Simulation summary

Within MACE-MPA-0 (machine-learned potential), V2Cu in Fmmm is found to have a heat of formation of 0.03 eV atom⁻¹. Within vdW-DF3-opt1, Sc2Rh4CdAl in P4/mmm is found to have a heat of formation of -0.89 eV atom⁻¹. La4InSbSe2 in P2/m was studied in DFT-PBEsol, where its heat of formation equals -1.38 eV atom⁻¹. Within PET-OMat-S (machine-learned potential), tetragonal ZrNi2SiGe in I4mm, tetragonal is found to have a heat of formation of -0.69 eV atom⁻¹. Within MACE-MPA-0 (machine-learned potential), BaLaNS in Pca21 is found to have a heat of formation of -1.65 eV atom⁻¹. Within r²SCAN+D3(BJ), trigonal YHBrI in P-3m1, trigonal is found to have a heat of formation of -1.75 eV atom⁻¹. cubic Zr4N in Pm-3m, cubic was studied in MS2 (remark: doubtful: it includes the strain energy of another functional's geometry), where its heat of formation equals -0.78 eV atom⁻¹. Within DFT-r2SCAN, rhombohedral In3B5P6As2 in R3m, rhombohedral (remark: doubtful: it includes the strain energy of another functional's geometry) is found to have a heat of formation of -0.04 eV atom⁻¹. tetragonal HfNiGe in P4/nmm, tetragonal was studied in MS-PBEl (remark: doubtful: it includes the strain energy of another functional's geometry), where its heat of formation equals -0.75 eV atom⁻¹. Pt4PdNi5 in P4/mmm was studied in PET-OMat-S (machine-learned potential), where its heat of formation equals -0.08 eV atom⁻¹. Within SevenNet-l3i5 (machine-learned potential), tetragonal Cd4SSeTe2 in P-4m2, tetragonal is found to have a heat of formation of -0.53 eV atom⁻¹. tetragonal TiIr4In3 in I4/mmm, tetragonal was studied in DFT-PBEsol, where its heat of formation equals -0.32 eV atom⁻¹.